Computed values

the Ge-Ge bond-breaking attack of OH⁻(aq) on the GeH2(GeH3)-GeH3 cluster model of germanium (1 M etchant, no further explicit water, associative path) was studied in PBE0-D3(BJ)/SMD//B3LYP-D4 (remark: this method missed its lab check; with so few waters the separated reactants lie too high, so the etchant seems too reactive), where its relative Gibbs energy of the post-reaction complex (25 °C, separated reactants as zero) equals 37.8 kJ mol⁻¹.
Pd on the In site in c-diindium trioxide (charge 0, spin 1/2, on the In site with 6 O at a mean 2.18 Å, about Ci symmetry) was studied in PBEsol on HSE06 geometries, where its net unpaired spin on all indium atoms combined equals 0.02 electrons, its net unpaired spin on all oxygen atoms combined equals 0.43 electrons and its net unpaired spin on all palladium atoms combined equals 0.55 electrons.
Within DFT-r2SCAN, Hf solute atom at the [1-10]-axis Σ3 symmetric tilt CSL boundary on the (111) plane of bcc Mo (Mo substitutional site, 2.9 Å off the boundary plane, 1 solute/0.69 nm²) (remark: this method missed its lab check) is found to have an energy of the segregated solute minus that of the solute on a substitutional site in bulk Mo of 0.13 eV.
the cleavage of adsorbed RuF5 to adsorbed RuF4 plus adsorbed F on Ru/Si-terminated CsCl-type RuSi(110) precovered to 16.5 Ru per nm² (cell cross-section 0.97 nm^2) was studied in optB88-vdW//rev-vdW-DF2 (remark: the same calculation in rev-vdW-DF2 missed its lab check on clean surfaces' barriers), where its transition-state level on the energy profile, with the gas-phase reactant as zero equals -5.03 eV.
Within LAK on r2SCAN geometries, a Zn atom (bonded to 4 O at 1.91 to 2.22 Å) in non-crystalline Ga-Zn oxide of metal composition Ga:Zn = 1:1 (pristine, quenched model 6) (remark: such values missed their lab check; a learned potential made the glass) is found to have a nuclear quadrupole coupling constant C_Q of ⁶⁷Zn of 30.5 MHz.
Within r2SCAN+rVV10, one Ar atom in vitreous GeSe (at one cell's bottleneck, in a ring of 7 Ge and 6 Se atoms, centred 2.15 Å from the nearest atom of the undisturbed glass, closest contact Ar to Ge 2.80 Å) (remark: a learned potential made the glass; bonds of the glass change) is found to have a hopping distance for the barrier crossing of 4.3 Å, a max net atomic shift over the hop (glass atoms only) of 1.0 Å, a single-jump E_a from the less stable side (coarser settings) of 1.15 eV and a barrier height of that single hop above the lower of its two minima, at coarser numerical settings of 1.16 eV.
Within DD-RSH-CAM, Ba on the Al site in magnesium aluminium oxide spinel in Fd-3m is found to have a shortest Ba–O bond length, q = -1 of 2.39 Å and an off-center displacement of Ba (charge state -1) of 0.05 Å.
Within BEEF-vdW on rev-vdW-DF2 geometries, an ordered monolayer of the thiol C11H25NS (R-SH → RS* + ½ H2, R = 11-aminoundecyl) on adsorbate-free TiN(100) (remark: this kind of calculation missed its lab check) is found to have a most stable coverage by energy per molecule (among 3.2, 3.74 and 4.48) of 4.48 molecules/nm².
RhF6 adsorbed on Rh(111) precovered with 9.9 H per nm² (1.01 nm² cell) was studied in rev-vdW-DF2 (remark: this method missed its lab check on clean surfaces), where its adsorption energy E_ads (negative = bound) equals -3.93 eV and its ΔE_ads relative to the clean surface (positive = weaker adsorption) equals 0.15 eV.
Within DFT-r2SCAN, Si at the coincidence-site interface joining Ir(111) to TiN(001) (most favorable segregation site, 1 solute per 1.02 nm², supercell with 16:11 surface cells, rotation angle 4.3°, in-plane strains in TiN of 3.6% and 0.3%) (remark: an idealized interface, with no sites tried inside the TiN) is found to have a closest Si-Ir separation at the solute atom of 2.45 Å, a closest Si-Ti separation at the solute atom of 2.93 Å, a closest Si-N separation at the solute atom of 3.01 Å, a Bader charge of solute Si of 1.07 e and a Voronoi volume V_V of solute Si of 14.0 Å3.
A surface Y atom (bonded to 5 O, and to Cl of the adsorbate; 1.4 Å below the adsorbate-free surface's top heavy atom) beside reacted MoO2Cl2 (split into ClMoO2 (on O and Y) and Cl (on Y)) on Y2O3(111) (bixbyite, fluorinated, bridging F at 3.1 nm⁻²) (coverage 0.52 × 10¹⁴ cm⁻²) was studied in HSE06 ΔSCF on r2SCAN+rVV10 geometries (remark: its lab check passed, but had no case like this; other products may be lower; less sure for a transition metal in a compound), where its ΔE_B(Y 3d5/2) relative to the substrate line equals 0.47 eV.
Within DD-r2SCAN, a complex of Zr on the La site and an O self-interstitial in hexagonal lanthanum sesquioxide (minimum-energy configuration at every charge state) (remark: not checked against measurements) is found to have a lowest eigenvalue of the elastic dipole tensor in charge state -1, with the Fermi level at the VBM (positive for lattice expansion) of 1.4 eV, an elastic dipole tensor, middle principal component, q = -1, E_F at VBM, positive if the defect expands the lattice of 1.4 eV and a largest principal elastic dipole component, q = -1, Fermi level referenced to and set at the VBM (positive sign for lattice dilation) of 8.0 eV.